Crystal & Symmetry & System & Functional & Remark & Result \\
\hline
4H-SiC & - & Sc at the Si position adjacent to H in an interstitial position, quasi-cubic (k) Si site, total magnetic moment 1 μB for q = -1 and 0 μB for q = -2, metastable configuration for q = -1 & r2SCAN & one charge is never the lowest (negative U); such values missed their lab check & emission width at 0 K (electron capture at charge -1) 0.43 eV; emission width at 0 K (hole capture at charge -2) 0.30 eV \\
m-HfO$_2$ & - & Si at the Hf position adjacent to the O vacancy, O sublattice position coordinated by 3 Hf atoms, mean separation 2.08 Å, total spin magnetization 0 μB (charge state -2), 1 μB (charge state -3), metastable state of the -2 defect & DD-r2SCAN & it has rearranged away from the named sites; a lower electronic state was found; one charge is never the lowest (negative U); the host also self-traps holes; such values missed their lab check & emission width at 0 K (hole capture at charge -3) 0.42 eV \\
α-Al$_2$O$_3$ & R$\bar{3}$c & Mo at the Al position, μ$_{tot}$(q = -2) = 1 μB, μ$_{tot}$(q = -3) = 0 μB & r2SCAN & one charge would lose its carrier to a band; such values missed their lab check & emission width at 0 K (hole capture at charge -3) 0.71 eV \\
wurtzite ZnO & P6$_3$mc & oxygen–zinc divacancy, μ$_{tot}$(q = +1) = 1 μB, μ$_{tot}$(q = 0) = 0 μB & r2SCAN & one charge would lose its carrier to a band; such values missed their lab check & emission width at 0 K (electron capture at charge +1) 0.30 eV \\
hexagonal La$_2$O$_3$ & - & C at the O position, μ$_{tot}$(q = +4) = 0 μB, μ$_{tot}$(q = +3) = 1 μB, q = +4 in a metastable atomic configuration & r2SCAN & one charge is never the lowest (negative U); the host also self-traps holes; such values missed their lab check & emission width at 0 K (hole capture at charge +3) 0.48 eV \\
C-type Y$_2$O$_3$ & - & Sc at the Y position, Y site with O coordination number 6 and average bond distance 2.28 Å, supercell moment 0 μB for charge 0, 1 μB for charge -1 & DD-r2SCAN & the host also self-traps holes; such values missed their lab check & emission width at 0 K (hole capture at charge -1) 0.58 eV \\
rutile SnO2 & P42/mnm & Tc on Sn's site, net spin 2 μB at charge +1 and 3 μB at charge 0 & HSE06 & such values missed their lab check & emission width at 0 K (hole capture at charge 0) 0.51 eV \\
cubic diamond (C) & - & substitutional Cl, μ$_{tot}$(q = +2) = 1 μB, μ$_{tot}$(q = +1) = 2 μB & HSE06 & the spin is unsure; such values missed their lab check & emission width at 0 K (hole capture at charge +1) 0.31 eV \\